[DD-r2SCAN] rhombohedral LaAlO₃ in R-3c, Bi substitutional on Al, spin-polarized, total moment 0 μB at charge state +2 and 1 μB at charge state +1 (remark: one charge is never the lowest (negative U); such values missed their lab check): full width at half maximum of the emission band at 0 K for electron capture at charge +2 = 0.77 eV, PL FWHM (0 K, hole capture, initial charge +1) = 0.67 eV